First-principles data

Compound	Space group	Theory	Remark	Largest local d moment surviving at long times in the paramagnet [μ_B]	Largest instantaneous d-shell magnetic moment [μ_B]
LiRuBi₂O₆ (lithium ruthenium bismuth oxide)	No. 146	PBEsol+DMFT	not the ground state	2.286	2.609